Simulation summary

Within optB86b-vdW on r2SCAN geometries, lithium impurity atoms dissolved in TaSi₂ (tantalum disilicide) (P6₂22, hexagonal) (element-rich limits at μi = μi(pure element) or where a vacancy formation energy reaches zero, other compounds neglected) (remark: not checked against measurements) is found to have an equilibrium activation energy for diffusion by the interstitial mechanism, relative to its most stable site (Ta-rich limit) of 3.77 eV and an equilibrium activation energy for diffusion by the interstitial mechanism, relative to its most stable site (Si-rich limit) of 3.23 eV.